* Ba₆Hf₅S₁₆ (space group I4/mmm, No. 139), hole transport: HSE06+SOC thermoelectric power at 600 K and a carrier density of 1e+18 cm⁻³ 704 μV K⁻¹, thermoelectric power at 600 K and a carrier density of 1e+19 cm⁻³ 506 μV K⁻¹, thermoelectric power at 600 K and a carrier density of 1e+20 cm⁻³ 309 μV K⁻¹, thermoelectric power at 600 K and a carrier density of 1e+21 cm⁻³ 114 μV K⁻¹
* cuspidine-type La₄Ga₂O₉, at 300 K: r²SCAN frequency below which phonons contribute 50% of κL in 100 nm grains 44 cm-1, frequency below which phonons contribute 90% of κL in 100 nm grains 152 cm-1
* YAsSe (space group Pnma): r²SCAN rms atomic displacement of yttrium per Cartesian direction at 298 K 0.078 Å, rms atomic displacement of arsenic per Cartesian direction at 298 K 0.084 Å, rms atomic displacement of selenium per Cartesian direction at 298 K 0.077 Å
* Cd₂Si₂As₃P (space group C2, No. 5): r²SCAN ⟨ε∞⟩ 10.92
* CrB-type HfAl: PBEsol+SOC electrical resistivity along the a axis at 300 K 16 micro-ohm cm, ρb(300 K) 50 micro-ohm cm, resistivity parallel to c at 300 K 41 micro-ohm cm
* NaGdSe₂ (space group R3̄m, No. 166), at 600 K: r2SCAN+rVV10 median group speed of heat-carrying modes in the direction of poorest heat conduction 1.1 km s⁻¹, median τph (heat carriers, lowest-κ direction) 5.7 ps
* NiPt₂Se₆ (space group C2/m, No. 12), electrons in the conduction band: r2SCAN+SOC (remark: The undoped crystal's own electrons and holes change the coefficient by 10 μV/K or more up to 10²⁰ per cm³ at 300 K, up to 10²¹ at 600 K and up to 10²¹ at 900 K, and the second set's often at heavier doping and lower temperature too. Those values hang on the overlap, and on giving electrons and holes the same relaxation time. r2SCAN can close a real gap. HSE06 gives these bands a gap of 0.11 eV) largest ratio of power factor to scattering time at 600 K with a thermopower of at least 100 μV/K in magnitude 39 ×10¹⁰ W/(m K² s)
* CdC2O4 (space group P21/c), electrons: HSE06+SOC thermoelectric power at 900 K and a carrier density of 1e+18 cm⁻³ -846 μV K⁻¹, thermoelectric power at 900 K and a carrier density of 1e+19 cm⁻³ -647 μV K⁻¹, thermoelectric power at 900 K and a carrier density of 1e+20 cm⁻³ -449 μV K⁻¹, thermoelectric power at 900 K and a carrier density of 1e+21 cm⁻³ -250 μV K⁻¹
* In7AlAs8 (space group F-43m): r2SCAN+rVV10 average linear CTE at 1000 K 5.6 ×10⁻⁶ K⁻¹, average linear CTE at 1300 K 5.6 ×10⁻⁶ K⁻¹
* β-Y₂Si₂O₇: r²SCAN high-frequency dielectric constant 3.06, ε_ion 5.62, refr. index 1.75, optical birefringence 0.063, optical reflectivity at photon energies below Eg 0.074, electronic polarizability 13.9 Å³ per formula unit [expt.: Y2Si2O7 (phase not stated): refractive index = 1.738 (at 589 nm, middle principal value)]
* Ca₂B₂O₅ (space group P2₁/c, No. 14), at 300 K: r²SCAN phonon thermal conductivity in the a direction inside one 100 nm grain 3.7 W/(m·K), lattice thermal conductivity κL of an individual 100 nm crystallite along the b axis 2.7 W/(m·K), lattice thermal conductivity along the c axis within a single 100 nm grain 2.4 W/(m·K)
* SrSbF₅ (space group Pbcm, No. 57), hole transport: HSE06+SOC highest power factor normalised by the relaxation time at 300 K 6.4 ×10¹⁰ W/(m K² s), highest power factor normalised by the relaxation time at 600 K 13 ×10¹⁰ W/(m K² s), highest power factor normalised by the relaxation time at 900 K 18 ×10¹⁰ W/(m K² s)
* Sr4BiAsO (space group I4mm), at 600 K: r2SCAN+rVV10 50% thermal conductivity accumulation frequency 37 cm-1, 90% thermal conductivity accumulation frequency 214 cm-1
* KGeON (space group Pca21), at 600 K: r²SCAN lattice thermal conductivity 2.2 W/(m·K), phonon thermal conductivity of the isotopically pure crystal 2.2 W/(m·K), κL at 100 nm grain size 1.8 W/(m·K), lattice thermal diffusivity 0.87 mm²/s, volumetric heat capacity at constant volume 2.51 MJ/(m³ K), heat-capacity-weighted relative anharmonic linewidth (% of phonon frequency) 4.6
* AuAlS₂ (space group R3̄m, No. 166), at 600 K: r²SCAN lattice thermal conductivity 7.0 W/(m·K), phonon thermal conductivity of the isotopically pure crystal 7.0 W/(m·K), κL at 100 nm grain size 5.0 W/(m·K), lattice thermal diffusivity 3.4 mm²/s, volumetric heat capacity at constant volume 2.06 MJ/(m³ K), heat-capacity-weighted relative anharmonic linewidth (% of phonon frequency) 4.3
* Ba5Au2O8 (space group I4/mmm): r²SCAN linear strain along a (%) per 1% increase in volume 0.31, axial strain εc (%) at a volume strain of 1% 0.38
* PdAuTeO₆ (space group C2/c, No. 15), at 300 K: r²SCAN 50% thermal conductivity accumulation frequency 60 cm-1, 90% thermal conductivity accumulation frequency 165 cm-1
* WMo₃Te₂Se₆ (space group P3m1, No. 156), at 600 K: r2SCAN+rVV10 phonon thermal conductivity along the a axis 20 W/(m·K), lattice thermal conductivity along [010] 20 W/(m·K), κL along c 0.63 W/(m·K)
* CdO (space group P3m1, No. 156), hole transport: r2SCAN+SOC (remark: The undoped crystal's own electrons and holes change the coefficient by 10 μV/K or more up to 10¹⁹ per cm³ at 300 K, up to 10²⁰ at 600 K and up to 10²⁰ at 900 K, and the second set's often at heavier doping and lower temperature too. Those values, of which some even have their sign reversed, hang on the gap, and on giving electrons and holes the same relaxation time. r2SCAN usually makes a gap too narrow. HSE06 gives these bands a gap of 1.04 eV) thermoelectric power at 300 K and a carrier density of 1e+18 cm⁻³ -132 μV K⁻¹, thermoelectric power at 300 K and a carrier density of 1e+19 cm⁻³ 310 μV K⁻¹, thermoelectric power at 300 K and a carrier density of 1e+20 cm⁻³ 233 μV K⁻¹, thermoelectric power at 300 K and a carrier density of 1e+21 cm⁻³ 90 μV K⁻¹
* Sr₃CaS₄ (space group Cmmm, No. 65): r2SCAN+rVV10 rms atomic displacement of strontium per Cartesian direction at 298 K 0.088 Å, rms atomic displacement of calcium per Cartesian direction at 298 K 0.095 Å, rms atomic displacement of sulfur per Cartesian direction at 298 K 0.091 Å
* Hf₇ZrO₁₆ (space group P1̄, No. 2): r²SCAN theoretical band gap including spin-orbit coupling 4.49 eV
* BaNi2S4 (space group P21/m): r²SCAN rms vibrational amplitude of Ba in the a direction at 298 K 0.099 Å, rms vibrational amplitude of Ba in the b direction at 298 K 0.104 Å, rms displacement of Ba along c at 298 K 0.106 Å, rms vibrational amplitude of Ni in the a direction at 298 K 0.080 Å, rms vibrational amplitude of Ni in the b direction at 298 K 0.080 Å, rms displacement of Ni along c at 298 K 0.096 Å
* scheelite-type NdAsO₄: r²SCAN average on-site force constant of Nd 213 N/m, average on-site force constant of As 755 N/m, average on-site force constant of O 256 N/m
* MnGe₂O₆ (space group P4₂/mnm, No. 136): r2SCAN+U largest phonon frequency in the Brillouin zone 831 cm-1, phonon band centre 450 cm-1, Debye temperature from the mean phonon frequency 863 K, maximum phonon gap 58 cm-1, zero-point energy (ZPE) 83.7 meV atom⁻¹, constant-volume specific heat (Cv, 298 K) 0.514 J/g·K